First-principles data

At the r2SCAN+U+rVV10 level, monoclinic MnVBr4 [P2/m, no. 10] shows a volume of 26.2 Å³ per atom.

At the r2SCAN meta-GGA level, the orthorhombic ScMn2 (110) surface [Cmcm, no. 63] (Sc2Mn termination above 2 Mn) shows a work function of 3.71 eV.

At the r2SCAN meta-GGA level, Cr at infinite dilution in orthorhombic RuB2 [Pmmn, no. 59] (remark: it replaces Ru) shows a heat of solution at saturation of 0.05 eV and a change of volume of -3.1 Å³ per solute atom.

At the r2SCAN meta-GGA level, the (10-11) surface of CaCu5-type YFe5 [P6/mmm] (ending in half a plane of Fe over Fe and YFe2) shows an outer atoms move out from slab middle (Fe) of -0.15 Å.

At the r2SCAN+rVV10 level, rhombohedral ScSiSe3 [R-3, no. 148] shows a calculated layer band gap of 1.63 eV and a calculated layer least direct gap of 1.65 eV.

At the r2SCAN meta-GGA level, a neutral Y vacancy in tetragonal Y5Cu2Te [I4/mcm, no. 140] (Y-rich chemical potential, lattice site 4c, frac. coords. [0, 0, 0]) shows a unrelaxed formation energy of 1.56 eV and a change of net moment of 0.0 μB.

At the r2SCAN meta-GGA level, a random alloy of Mn0.233Zn0.767Ni [Pm-3m] (remark: The cell didn't keep the structure that is given, since it was strained by 9%, so its values are those of a distorted form) shows an energy of formation of -0.24 eV per atom.

At the r2SCAN+rVV10 level, the (103) surface of BaZnBi2 [I4/mmm] (ending in half a plane of Bi over Ba) shows a tensile surface stress averaged over directions of 0.3 N/m.

According to r2SCAN+rVV10 with HSE06 band edges, Br on Cl's site in C10Cl8 [P21/c] (site 4e at 0.47 0.5 0.16, in equilibrium with the phases into which the crystal would decompose) has a formation energy with Fermi level in mid gap of 1.39 eV.

At the HSE06 hybrid DFT level, the (001) surface of Cu3GaAl2Se6 [C2] (ending in CuAlSe2 over CuAlSe2 and CuAlSe2, from the bulk band edges) shows an electron affinity of 3.99 eV.

According to r2SCAN+rVV10, monoclinic AlVTe2O8 [P21/c, no. 14] has a nearest neighbours (V–O) of 1.62 Å, a nearest neighbours (Al–O) of 1.81 Å and a nearest neighbours (Te–O) of 1.87 Å.

At the HSE06 hybrid DFT level, an In vacancy in cubic MgZrIrIn [F-43m, no. 216] shows a transition level above valence band (0/-1) of 0.00 eV, a transition level below conduction band (0/-1) of 1.10 eV, a transition level above valence band (-1/-2) of 0.03 eV, a transition level below conduction band (-1/-2) of 1.07 eV, a transition level above valence band (-2/-3) of 0.07 eV and a transition level below conduction band (-2/-3) of 1.04 eV.

At the r2SCAN with HSE06 band edges level, a Li substitutional on Mg in schafarzikite-type MgSb2O4 (growth conditions giving the lowest defect formation energy) (remark: further charges may be stable) shows a formation energy with Fermi level at valence band top (charge 0) of 1.78 eV and a formation energy with Fermi level at valence band top (charge -1) of 2.55 eV.

At the r2SCAN meta-GGA level, tetragonal AgZn2InS4 [I-42m, no. 121] shows an energy above hull of 18 meV/atom, a cohesive energy of 3.26 eV/atom and a density of 4.56 g/cm³.

At the r2SCAN+U level, the orthorhombic Zn2Ni11O13 (011) surface [Immm, no. 71] (a half layer of Zn termination above O, Ni, O, Ni, O, Ni, O and Zn, from the bulk band edges) shows an electron affinity of 2.17 eV.

At the r2SCAN meta-GGA level, the (10-11) surface of PdAuIn2 [P-3m1] (ending in half a plane of Pd over In) shows an outer atoms move out from slab middle (Pd) of -0.30 Å.

According to r2SCAN+rVV10, monoclinic Hf2TiS6 [C2/m, no. 12] has a layer thickness between outermost nuclei of 2.93 Å, a layer strain when freed of 0.0 %, a layer spacing in the crystal of 5.84 Å and a shortest contact between layers of 3.58 Å.

At the r2SCAN meta-GGA level, the tetragonal V5Sb4 (110) surface [I4/m, no. 87] (Sb termination above V) shows a surface energy of 0.55 J/m².

According to r2SCAN+rVV10 with HSE06 band edges, a Mg vacancy in NiAs-type MgTe [P63/mmc, no. 194] has a transition level above valence band (+2/-2) of 0.21 eV and a transition level below conduction band (+2/-2) of 1.30 eV.

At the r2SCAN+rVV10 with HSE06 band edges level, the H interstitial in monoclinic NbS4 [C2/c, no. 15] shows a transition level above valence band (0/-1) of 0.24 eV and a transition level below conduction band (0/-1) of 1.37 eV.

According to HSE06 hybrid DFT, a Nb substitutional on Mo in triclinic Ag2Mo2O7 [P-1, no. 2] (Wyckoff position 2i (0.24, 0.73, 0.04)) has a transition level above valence band (0/-1) of 0.62 eV and a transition level below conduction band (0/-1) of 2.47 eV.

At the HSE06 hybrid DFT level, a complex of a Ti substitutional on Mo and a S vacancy in 2H-MoS2 shows a transition level above valence band (0/-1) of 0.19 eV, a transition level below conduction band (0/-1) of 1.24 eV, a transition level above valence band (-1/-2) of 0.73 eV and a transition level below conduction band (-1/-2) of 0.71 eV.

According to r2SCAN meta-GGA, a neutral Fe vacancy in μ-Mo6Fe7 (3a site (0, 0, 0), Fe-rich conditions) has a unrelaxed formation energy of 2.44 eV and a change of net moment of 1.5 μB.

At the r2SCAN+rVV10 level, monoclinic ZnNi2Te3 [P21/m, no. 11] shows a states at Fermi level with spin-orbit coupling of 0.62 per eV per atom.